Calculated properties

bare, unpassivated (1̄11) surface of the monoclinic polymorph of HfO₂, C atom (in C2H6N; bonded to 3 H and N; one of 2 alike) of the adsorbed product of the step ZrCp(NMe2)3 → Zr(C5H5)(NMe2)2* + NMe2*, surface concentration Γ = 0.76 nm⁻² by r²SCAN on r²SCAN+rVV10 geometries (remark: the product may have lower forms) → ground-state partial charge on C from Bader analysis 0.39 e, q_Bader(C) with the core hole (hole charge included) -0.76 e, increase in the adsorbate's Bader electron population with the core hole (an overestimate of the charge transfer) 0.18, initial-state C 1s CLS range over like atoms (max − min) 0.14 eV
clean Mo(110), C atom (bonded to H, 2 C and Ni) of intact adsorbed NiCp2, surface concentration Γ = 0.89 nm⁻² by r²SCAN on r²SCAN+rVV10 geometries (remark: partly dissociated, with a bond stretched by over 18%; at best metastable, as a reacted form is lower) → ground-state partial charge on C from Bader analysis -0.11 e, q_Bader(C) with the core hole (hole charge included) -1.21 e, increase in the adsorbate's Bader electron population with the core hole (an overestimate of the charge transfer) 0.93
β-Si3N4(10-10) with 4.5 NH2 and 4.5 NH per nm², C atom (bonded to 3 H and In; C-In 2.19 Å) of intact adsorbed InMe3, coverage 0.76 per nm² by r²SCAN on r²SCAN+rVV10 geometries → ground-state partial charge on C from Bader analysis -0.42 e, q_Bader(C) with the core hole (hole charge included) -1.19 e, increase in the adsorbate's Bader electron population with the core hole (an overestimate of the charge transfer) 0.09
hydroxyl-terminated wurtzite ZnO(0001) with bridging OH at a surface density of 5.6 nm⁻², C atom (in C8H24N4Ta; bonded to 3 H and N; one of 8 alike) of the adsorbed product of the step O-H* + Ta(NMe2)5 → O-Ta(NMe2)4* + HNMe2, surface concentration Γ = 0.92 nm⁻² by r²SCAN on r²SCAN+rVV10 geometries (remark: the slab has an unscreened polarization field; the product may have lower forms) → ground-state partial charge on C from Bader analysis 0.42 e, q_Bader(C) with the core hole (hole charge included) -0.74 e, increase in the adsorbate's Bader electron population with the core hole (an overestimate of the charge transfer) 0.14, initial-state C 1s CLS range over like atoms (max − min) 0.47 eV
α-Al₂O₃ (0001) (hydroxylated, bridging OH: 15.3 nm⁻²), C atom (bonded to 3 H and Al; C-Al 2.03 Å) of intact adsorbed Al2Me6, surface concentration Γ = 0.73 nm⁻² by r²SCAN on r²SCAN+rVV10 geometries (remark: partly dissociated, with a bond stretched by over 18%) → ground-state partial charge on C from Bader analysis -0.78 e, q_Bader(C) with the core hole (hole charge included) -1.45 e, increase in the adsorbate's Bader electron population with the core hole (an overestimate of the charge transfer) 0.08
p(2×2)-O/Ir(111) (0.25 ML, fcc hollow), C atom (bonded to 3 H and C; one of 2 alike) of intact adsorbed SiH3(NEt2), surface concentration Γ = 0.98 nm⁻² by r²SCAN on r²SCAN+rVV10 geometries (remark: at best metastable, as a reacted form is lower) → ground-state partial charge on C from Bader analysis 0.05 e, q_Bader(C) with the core hole (hole charge included) -1.10 e, increase in the adsorbate's Bader electron population with the core hole (an overestimate of the charge transfer) 0.37, initial-state C 1s CLS range over like atoms (max − min) 0.32 eV
clean Ta(110), C atom (in C2H2; bonded to H and C, and to 3 Ta of the surface; one of 2 alike) of reacted C2H4 (split into C2H2 (on Ta) and 2 × H (on Ta)), surface concentration Γ = 0.81 nm⁻² by r²SCAN on r²SCAN+rVV10 geometries (remark: other products may be lower) → ground-state partial charge on C from Bader analysis -0.82 e, q_Bader(C) with the core hole (hole charge included) -1.44 e, increase in the adsorbate's Bader electron population with the core hole (an overestimate of the charge transfer) 0.84
hydroxylated (001) surface of anatase TiO₂ with 4.7 terminal OH groups per nm², C atom (in C6H18N3O3Ti; bonded to 2 H, N and O) of the adsorbed product of the step O-Ti(NMe2)3* + O3 → O-Ti(NMe2)2(NMeCH2-OOOH)* (earlier: Ti(NMe2)4 binds at O-H and loses NMe2 as HNMe2), surface concentration Γ = 0.78 nm⁻² by r²SCAN on r²SCAN+rVV10 geometries (remark: the real surface's full reconstruction is left out; the product may have lower forms) → ground-state partial charge on C from Bader analysis 0.81 e, q_Bader(C) with the core hole (hole charge included) -0.29 e, increase in the adsorbate's Bader electron population with the core hole (an overestimate of the charge transfer) 0.12
Si(111) surface with each topmost Si atom capped by one CH₃, surface C atom (bonded to 3 H, and to N of the adsorbate; 2.3 Å above the adsorbate-free surface's top heavy atom) beside reacted N2O (turned into CH3N2O (with CH3 from the slab, on Si)), surface concentration Γ = 0.87 nm⁻² by r²SCAN on r²SCAN+rVV10 geometries (remark: other products may be lower) → ground-state partial charge on C from Bader analysis 0.31 e, q_Bader(C) with the core hole (hole charge included) -0.80 e
bare Cu(100), C atom (in C6H16NSi; bonded to H, N and 2 C; one of 2 alike) of reacted SiH3(NiPr2) (split into C6H16NSi (on Cu) and H (on Cu)), coverage 0.99 per nm² by r²SCAN on r²SCAN+rVV10 geometries (remark: other products may be lower) → ground-state partial charge on C from Bader analysis 0.39 e, initial-state C 1s CLS range over like atoms (max − min) 0.10 eV
diamond(100)-2×1, clean, symmetric-dimer model, C atom (in CH3; bonded to 3 H, and to C of the surface) of reacted SiMe3(NMe2) (split into C4H12NSi (on C) and CH3 (on C)), surface concentration Γ = 0.99 nm⁻² by r²SCAN on r²SCAN+rVV10 geometries (remark: other products may be lower) → ground-state partial charge on C from Bader analysis -0.01 e, q_Bader(C) with the core hole (hole charge included) -1.15 e, increase in the adsorbate's Bader electron population with the core hole (an overestimate of the charge transfer) 0.62
La₂O₃(0001) (hexagonal phase, clean surface), C atom (bonded to H and 2 C, and to La of the surface; one of 2 alike) of intact adsorbed aniline, surface concentration Γ = 0.83 nm⁻² by r²SCAN on r²SCAN+rVV10 geometries → ground-state partial charge on C from Bader analysis -0.05 e
clean Pt(111), C atom (in C2H5Zn; bonded to 2 H, C and Zn) of the adsorbed product of the step ZnEt2 → ZnEt* + Et*, surface concentration Γ = 0.94 nm⁻² by r²SCAN on r²SCAN+rVV10 geometries (remark: the program warned about the relaxation's electronic state; the product may have lower forms) → ground-state partial charge on C from Bader analysis -0.25 e, q_Bader(C) with the core hole (hole charge included) -1.11 e, increase in the adsorbate's Bader electron population with the core hole (an overestimate of the charge transfer) 0.59
AlN(0001), with three F for every four top Al atoms, C atom (bonded to 2 O and C) of intact adsorbed acetic acid, coverage 1.00 per nm² by r²SCAN on r²SCAN+rVV10 geometries (remark: the slab has an unscreened polarization field; a bond of the surface opens) → ground-state partial charge on C from Bader analysis 1.52 e